First-principles data

hybrid DFT (HSE06) predicts that the (001) NaCl-type GaTe surface (8.7 Å thin film) (remark: doubtful) has a work function of 4.84 eV.
hybrid DFT (HSE06) predicts that Al substituting for Sn (next to 3 S and 3 Te) in Pb4Sn2S3Te3 (P3m1) (1 in 6) (remark: doubtful: it includes the strain energy of another functional's geometry) has a substitution energy of -0.12 eV.
DFT-PBEsol predicts that MoCr (Cmmm) has a volume of 13.4 Å³/atom.
N12 predicts that Hf2Ni2BiSb (C2/m) (remark: doubtful: it includes the strain energy of another functional's geometry) has a formation energy of -0.45 eV/atom.
DFT-PBEsol gives the (010) surface of InAlPAs (Cm) (10.2 Å film) a surface energy of 0.72 J/m2.
MACE-MPA-0+D3(BJ) (machine-learned potential) gives ordered InP0.5As0.5 (Pmn21, no. 31) a volume of 27.3 Å³/atom.
PET-OMat-S (machine-learned potential) predicts that Hf(Ti) in Rb2Cu2TiS4 (P42/mcm, no. 132) (1 out of 4) has a substitution energy of -0.12 eV.
AM05 predicts that Cs3KH4S2Se2 (P1, no. 1) has a calculated band gap of 2.94 eV.
PET-OMAD-S (machine-learned potential) gives ordered Ba0.8Sr0.2Zn (P4/mmm, no. 123) (remark: without LO-TO splitting) a highest zone-center phonon frequency of 115 cm-1.
r2SCAN+SOC predicts that neutral Ti(Cu) in Ti2Ir2NiCuGa2 (P-4m2, no. 115) (32 atoms/cell) has a density of states within about 0.4 eV of the Fermi level of 0.696 states/eV per atom.
r2SCAN+SOC predicts that Ba2PdCuN (P4/mmm) has a density of states within about 0.4 eV of the Fermi level of 0.255 states/eV per atom.
DFT (LDA) gives a sheet of Na2TcI6 (R-3) (1 layer) a work function of 5.92 eV.
DFT (LDA) predicts that Pt(Ag) (6-fold site) in YAg5 (F-43m, no. 216) (1 out of 20) (remark: doubtful: it includes the strain energy of another functional's geometry) has a substitution energy of -0.92 eV.
vdW-DF3-opt1 predicts that the (10-10) CaNi2Ga surface (P63/mmc, no. 194) (7.1 Å thin film) has a work function of 3.70 eV.
PET-OMat-S (machine-learned potential) predicts that Mg(In) in ZrIn6 (Fm-3m, no. 225) (1 out of 24) has a substitution energy of -0.30 eV.
HSE12s gives Nb(Sc) in Sc2PdCu2 (P4/mbm, no. 127) (1 out of 12) a density of states within about 0.4 eV of the Fermi level of 0.629 states/eV per atom.